DFT results

r²SCAN run on gold at the coincidence-lattice interface of copper (111) with the (0001) face of β-phase Si₃N₄, most stable site, one solute atom per 0.50 nm², matched at 9:1 surface cells, rotated by 0°, Si3N4 strained by -0.3% and -0.3% (remark: an idealized interface, with no sites tried inside the Si3N4) finished: smallest Au-Cu spacing around the Au solute = 2.55 Å, smallest Au-N spacing around the Au solute = 3.48 Å, atoms-in-molecules (AIM) charge of the Au solute atom = -0.51 e, Hirshfeld-projected local moment on the Au impurity atom = 0.00 μ_B, atomic volume of the Au solute (Voronoi) = 14.2 Å³
r²SCAN run on Au at the Σ5 (210)[001] symmetric tilt grain boundary in fcc Cu, most stable site, one solute atom per 0.86 nm² finished: smallest Au-Cu spacing around the Au solute = 2.66 Å, atoms-in-molecules (AIM) charge of the Au solute atom = -0.52 e, atomic volume of the Au solute (Voronoi) = 14.2 Å³